When Zr2B3 (space group Cmcm, orthorhombic) is calculated with DFT (r2SCAN), the electronic DOS in a window of about ±0.2 eV centered on the Fermi energy is 0.356 states/eV per atom, the Voigt–Reuss–Hill shear modulus is 187.6 GPa, the VRH-averaged elastic modulus E is 432.9 GPa, the polycrystalline Poisson's ratio ν (Hill average) is 0.154, the longitudinal wave velocity of the polycrystalline aggregate is 8.620 km/s and the transverse elastic wave velocity in the polycrystal is 5.513 km/s.
We ran LAK on Ba2CaAu (space group Pmmn) (-2.4% biaxial strain in the (100) plane) and found that its electronic DOS in a window of about ±0.2 eV centered on the Fermi energy is 1.098 states/eV per atom.